DFT results

bare TiN(100), reaction MoCl5 → MoCl4* + Cl* at a full inhibitor layer of acetylacetone (enol) (bound by Hacac → C5H7O2* + ½ H2; 3.4 per nm²), 1.78 nm² cell
functional: r2SCAN+rVV10
remark: not checked against measurements
apparent activation energy relative to the separated reactants: -1.43 eV
change in transition-state energy due to the inhibitor (inhibited − uninhibited, most favorable site on each): 4.19 eV

bare Mo(110) versus methylated amorphous SiO<sub>2</sub> (a model of SiOCH), with 2.8 Si-CH<sub>3</sub> and 1.4 OH per nm², initial uptake of MoCl5 after the inhibitor pyridine (100 Pa; a layer with a one-molecule gap in each cell wherever it stays), under 10 Pa of precursor
functional: transition-state theory on optB88-vdW//r2SCAN+rVV10 (no better than guessing on published processes)
remark: r2SCAN+rVV10 missed its lab check on sticking probabilities; first steps on ideal surfaces, not a film's selectivity; one patch of a glass that a learned potential made; the slab may have a lower form; this approach missed its lab check on selectivity; uptake on Mo(110) may be too high
log10 of the ratio of the uptake rate on Mo(110) to that on SiOCH at 250 °C: 2.3
log10 of the ratio of the uptake rate on Mo(110) to that on SiOCH at 400 °C: 2.8

gas-phase dissociative ionization e⁻ + ZnMe(SiH3) → ZnMe⁺ + SiH3 + 2 e⁻
functional: r2SCAN-D4//ωB97X-D3(BJ)
remark: not checked against measurements
thermochemical onset at 0 K: 10.26 eV

tetragonal (P42/nmc) ZrO2 with Y on 6.25% of the cation sites and compensating vacancies on 1.56% of the O sites, clamped to the polar phase's (111) plane at +3% biaxial strain, in its own lowest orientation, one quasi-random Zr30Y2O63 cell
functional: PBEsol
remark: not checked against measurements; the tetragonal cell is distorted, and is tetragonal only on average
minimum pseudocubic lattice parameter: 5.138 Å
intermediate pseudo-cubic cell parameter: 5.144 Å
largest of the three pseudocubic cell lengths: 5.252 Å

bare Mo(110), reaction [O]* + MoO2Cl2 → Cl* + [O]MoO2Cl* at a full inhibitor layer of butanoic acid (bound by nPrCOOH → C4H7O* + O* + ½ H2; 3.9 per nm²), 1.54 nm² cell
functional: r2SCAN+rVV10
q<sub>B</sub>(reacting O, TS) from Bader charge analysis: -1.13 e
q<sub>B</sub>(reacting Cl, TS) from Bader charge analysis: -0.57 e

the gas-phase insertion TaF5 + SiCl2 → Ta(SiCl2F)F4
functional: collision theory for hard spheres 5 Å across
remark: not checked against measurements; no saddle was found, and the real rate may be far lower; may be far slower at low pressure
log10 of an upper limit on the rate constant (cm³ molecule⁻¹ s⁻¹) at 100 °C in the high-pressure limit: -9.6
log10 of an upper limit on the rate constant (cm³ molecule⁻¹ s⁻¹) at 200 °C in the high-pressure limit: -9.5
log10 of an upper limit on the rate constant (cm³ molecule⁻¹ s⁻¹) at 300 °C in the high-pressure limit: -9.5
log10 of an upper limit on the rate constant (cm³ molecule⁻¹ s⁻¹) at 400 °C in the high-pressure limit: -9.5

amorphous SiO2 with 4.1 OH per nm², reaction [C2HN3]H* + RuO4 → [C2HN3]ORuO2(OH)* at a full inhibitor layer of 1,2,4-triazole (bound by triazole + OH* → C2H2N3* + H2O; 3.4 per nm²), 1.45 nm² cell, gas at 10 Pa
functional: transition-state theory on rev-vdW-DF2//r2SCAN+rVV10
remark: not checked against measurements; one patch of a glass that a learned potential made; the slab has a lower form; with estimated vibrations
log10(net TOF / s⁻¹) at 150 °C, without competing reactions: -7.9
log10(net TOF / s⁻¹) at 250 °C, without competing reactions: -6.3
log10(net TOF / s⁻¹) at 350 °C, without competing reactions: -5.3

reaction Co(CH3CH(CH3)NCHCNCH(CH3)CH3)(iPr-dad)* → Co(iPr-dad)* + CH3CH(CH3)NCHCNCH(CH3)CH3* on Si-terminated CoSi2(111), iPr-dad: 1,4-diisopropyl-1,4-diazabutadiene
functional: harmonic transition-state theory on RPBE//rev-vdW-DF2
remark: close to its periodic image, so may depend on the cell's size; the barrier may be too low, as DFT didn't follow the whole path; the barrier may be far too high, as the path may not begin at the reactant's lowest pose; DFT didn't follow the whole path
log₁₀ of the forward rate constant k<sub>f</sub> (s⁻¹) at 200 °C: 3.7
log₁₀ of the forward rate constant k<sub>f</sub> (s⁻¹) at 300 °C: 5.3
log₁₀ of the forward rate constant k<sub>f</sub> (s⁻¹) at 400 °C: 6.4

Cl-terminated Si(100)-(2×1), one Cl per surface dimer atom, reaction SiH3Me → SiH2Me* + H* (opening one of the surface's Si-Si bonds; SiH3Me = methylsilane), surface cell area 1.18 nm², p = 10 Pa
functional: transition-state theory on optB88-vdW//r2SCAN+rVV10
remark: r2SCAN+rVV10 missed its lab check on sticking probabilities; a higher saddle may lie on the way; the product can fall back, so it assumes a further step that takes 1 s; with estimated vibrations
log10(net TOF / s⁻¹) at 150 °C, without competing reactions: -22.4
log10(net TOF / s⁻¹) at 250 °C, without competing reactions: -19.3
log10(net TOF / s⁻¹) at 350 °C, without competing reactions: -18.2
log10(net TOF / s⁻¹) at 450 °C, without competing reactions: -17.5

amorphous Si<sub>28</sub>B<sub>6</sub>P<sub>4</sub>O<sub>75</sub> (BPSG, 3 B : 2 P : 14 Si), reaction B-O + H2O → B-OH + H-O of one molecule with one B-O bond, at one 1.36 Å bond selected for low product energy, attacked B coordinated by 3 O, leaving O by 1 B and 1 Si, B–O–Si angle 149°
functional: rev-vdW-DF2 on r2SCAN+rVV10 geometries
remark: the same calculation in r2SCAN+rVV10 missed its lab check on reaction energies; the glass is a bond-switching model; other bonds change too
net reaction energy E<sub>rxn</sub> (reference: molecule in vacuum and empty glass matrix, negative values favorable): -0.80 eV

monoclinic ZrO2 in P21/c, vacancy of O next to interstitial H, charge +1, at a 3-fold site of O, C1 symmetry
functional: RPBE at r2SCAN's lattice
remark: the H fills the vacancy
average distance between the defect H atom and 3 neighboring Zr atoms: 2.163 Å

the gas-phase oxidative addition W(CO)5 + H2O → WH(OH)(CO)5
functional: transition-state theory with Eckart tunneling on PBE0-D3(BJ)//ωB97X-D3(BJ)
remark: the same calculation in ωB97M-V missed its lab check on rates; may be far slower at low pressure
log₁₀ of the rate coefficient in cm³ molecule⁻¹ s⁻¹ at 100 °C in the high-pressure limit: -24.8
log₁₀ of the rate coefficient in cm³ molecule⁻¹ s⁻¹ at 200 °C in the high-pressure limit: -22.3
log₁₀ of the rate coefficient in cm³ molecule⁻¹ s⁻¹ at 300 °C in the high-pressure limit: -20.6
log₁₀ of the rate coefficient in cm³ molecule⁻¹ s⁻¹ at 400 °C in the high-pressure limit: -19.3

free-standing (100) film of 3 cation layers cut from body-centred tetragonal (P42/mnm) GaN, indexing cell: 5.5 × 5.5 × 3.2 Å, adsorbates: none
functional: PBEsol on r2SCAN+rVV10 geometries
remark: not checked against measurements
specific surface energy (mean of both faces): 1.19 J/m2
formation energy E<sub>f</sub> with respect to bulk wurtzite (P63mc): 543.9 meV per cation
energy of the crystal that it was cut from relative to the bulk wurtzite (P63mc) phase: 114.1 meV per cation
unsigned vacuum potential jump ΔV<sub>vac</sub> between opposite faces: 0.00 eV

InF<sub>3</sub> (01-12), reaction InCl2* + F* + HCl(g) → InCl3* + HF(g) at a top In atom (originally bonded to 6 F), 1.17 nm² supercell
functional: r2SCAN+rVV10
remark: not checked against measurements; a state may be metastable
reaction energy for uptake of the ligand: 0.10 eV

Ta<sub>4</sub>N<sub>5</sub> in No. 87, N-site Co (CoN), energetically preferred inequivalent site, rich-limit μ set by the bulk elements or by vacancies forming spontaneously, secondary compounds excluded
functional: PBEsol on r2SCAN geometries
remark: not checked against measurements
E<sub>sol</sub>(Co), Ta-rich, μ_Co = E<sub>bulk</sub>(Co): 1.05 eV
E<sub>sol</sub>(Co), N-rich, μ_Co = E<sub>bulk</sub>(Co): 3.32 eV

Langmuir–Hinshelwood step H<sub>2</sub>O* + O* → 2 OH* on the Si termination of Mo<sub>5</sub>Si<sub>3</sub>(110)
functional: RPBE//rev-vdW-DF2
remark: not checked against measurements
energy change of the surface reaction, each species adsorbed on its own: -0.38 eV

Zr-alloyed BaTiO<sub>3</sub> perovskite with 2 Zr on the Ti sublattice per 8 formula units, one quasi-random cell, stress-free, space group Cm, pseudocubic axes a ≤ b ≤ c, single domain at 0 K and fixed strain
functional: LDA
remark: the same calculation in r2SCAN+rVV10 missed its lab check; the cell is polar, so this may be a frozen ferroelectric's response
mean static dielectric constant ε<sub>0</sub>: 50.4
static relative permittivity along the a axis: 60.4
static dielectric constant along b: 60.4
static dielectric constant along c: 30.5

IGZO (InGaZnO<sub>4</sub>) in No. 10, Ga-site Os (OsGa), ordered-cation model, N↑ − N↓ equivalent to 1 μB at q = +2 and 0 μB at q = +1
functional: r2SCAN + one-dimensional multiphonon theory with HSE06 coupling
remark: the spin is unsure; other routes probably dominate; such values missed their lab check badly, and real capture can be far faster
direct NMP electron capture cross section, 300 K, charge state +2: 4.6e-17 cm²

adlayer of atomic P on Ni-terminated δ-Ni<sub>2</sub>Si(100) (axes b < a < c), supercell area of 1.05 nm²
functional: RPBE//rev-vdW-DF2
remark: not checked against measurements
average formation energy per adsorbate at a coverage of 15.3 nm⁻², relative to gas-phase PH<sub>3</sub> and H<sub>2</sub>: -0.16 eV

OH⁻ formation from CO(OH)<sub>2</sub> by gas-phase DEA with loss of neutral HOCO, parent molecule: carbonic acid
functional: ωB97M-V//ωB97X-D3(BJ)
remark: not checked against measurements
thermochemical onset at 0 K: 3.12 eV

self-trapped holes (a peroxide at charge +2) in amorphous Ga-Zn oxide (Ga:Zn = 2:1), on atoms within a few Å of an O site at the top of the valence band, originally bonded to Ga at 1.85 Å, Zn at 1.91 Å, Zn at 1.94 Å, Fermi level at the conduction band minimum, against the perfect film
functional: HSE06
remark: a learned potential made the glass; not checked against measurements, and a related check on crystals missed; a single hole may be bound too weakly; one site in one model
defect formation energy, q = +1: 3.12 eV

3C-silicon carbide in No. 216, carbon–silicon divacancy (VC–VSi), 3C polytype, charge 0, spin 1, about C3v symmetry, nucleus: Si with 4 C at 1.83 to 1.91 Å, 1.83 Å from the atom with the most spin, mean of 3 alike
functional: DD-PBE0 on HSE06 geometries
remark: the isotropic part lacks core polarization
isotropic ²⁹Si hyperfine parameter A<sub>iso</sub>: 11.3 MHz
anisotropic ²⁹Si hyperfine constant b (A∥ = a + 2b): 0.11 MHz

Al(N(CH3)2)(EtCp) adsorbed on Al/Co-terminated CoAl(110)
functional: optB88-vdW//rev-vdW-DF2
remark: the same calculation in rev-vdW-DF2 missed its lab check
E<sub>form</sub> using solid Al and CH<sub>4</sub>, NH<sub>3</sub> and H<sub>2</sub> gases as references: 5.71 eV

ScAl7N8 in Cm, C on Al's site, an ordered alloy, on the 2a site with 4 N neighbours at a mean 1.91 Å
functional: DD-RSH-CAM
remark: this method missed its lab check
highest stable charge q: 1 e

excess Cu atom in non-crystalline ZrSiO<sub>4</sub>, electron chemical potential at midgap
functional: r2SCAN
remark: not checked against measurements; a learned potential made the glass
equilibrium charge state: 1 e

α-AlF3(01-12) at its sixfold site, ligand transfer F* + SiHCl(CH3)2 → Cl* + SiHF(CH3)2, which hands Cl to a top Al atom (originally bonded to 6 F), 1.92 nm² cell
functional: ωB97M-V//r2SCAN+rVV10
remark: not checked against measurements
ΔE<sub>ads</sub> before reaction (negative if bound): -1.10 eV
overall reaction energy, separated reactants to separated products: -0.07 eV
reaction energy from the separated reactants to the adsorbed products, before desorption: -1.62 eV
product desorption energy: 1.55 eV

non-crystalline SiO<sub>2</sub> with 1 mol of OH per 6 mol of Si (simulation cell Si<sub>36</sub>O<sub>75</sub>H<sub>6</sub>), one H2 molecule
functional: r2SCAN+rVV10
remark: not checked against measurements; the glass is a bond-switching model
overall permeation barrier along the optimal minimum-energy path (MEP) through the glass, referenced to the isolated gas species (5-cell median): 0.30 eV
zero-point-corrected permeation barrier (maximum along the most favorable pathway through the glass, referenced to the isolated gas-phase species, median of 5 simulation cells): 0.43 eV
median migration energy E<sub>m</sub> of 5 model cells (deepest site to the peak of the lowest-barrier path across the glass): 0.44 eV
ZPVE-corrected diffusion energy barrier (top of the easiest percolation path through the glass, lowest-energy site taken as zero, median over 5 cells): 0.52 eV

gaseous Ru(acac)(cod), name: (acetylacetonato)(1,5-cyclooctadiene)ruthenium
functional: B2GP-PLYP-D3(BJ)//ωB97X-D3(BJ)
remark: not checked against measurements
IE_v: 6.86 eV
IP_ad: 6.62 eV
electron affinity (vertical): 1.27 eV
adiabatic electron affinity E<sub>ea</sub>: 1.35 eV
VDE of the anion: 1.42 eV

gaseous HfF3(NH3), name: amminetrifluorohafnium
functional: B2GP-PLYP-D3(BJ)//ωB97X-D3(BJ)
remark: not checked against measurements
IE_v: 6.96 eV
IP_ad: 5.82 eV
electron affinity (vertical): 0.59 eV
adiabatic electron affinity E<sub>ea</sub>: 0.73 eV
VDE of the anion: 0.91 eV

vacancy-compensated Y-doped Pca2₁ Hf<sub>0.5</sub>Zr<sub>0.5</sub>O<sub>2</sub>, Y on 6.25% of cation sites and vacancies on 1.56% of O sites, (001) film, biaxial strain ε = +2%, one quasi-random cation arrangement in a Hf<sub>15</sub>Zr<sub>15</sub>Y<sub>2</sub>O<sub>63</sub> cell
functional: r2SCAN+rVV10
volume per cation site: 34.81 Å^3
mean polar displacement of the anions from their fluorite sites: 0.251 Å
mean biaxial stress (tension positive): 8.0 GPa

the gas-phase dissociative ionization e⁻ + IrCp(CO)(PF3) → IrCp(PF3)⁺ + CO + 2 e⁻
functional: r2SCAN-D4//ωB97X-D3(BJ)
remark: not checked against measurements
thermochemical onset at 0 K: 10.22 eV

sinoite (disilicon dinitride oxide), pair made of N-site C and the N vacancy (CN–VN), charge -1, spin 1/2, about C1 symmetry, nucleus: N with 3 Si at 1.70 to 1.75 Å, 1.75 Å from the atom with the most spin
functional: r2SCAN on HSE06 geometries
remark: in a test radical the isotropic part was over 25% off the all-electron value
¹⁴N Fermi contact hyperfine constant: 27.8 MHz
axial part b of the ¹⁴N hyperfine interaction (A∥ = a<sub>iso</sub> + 2b): 2.38 MHz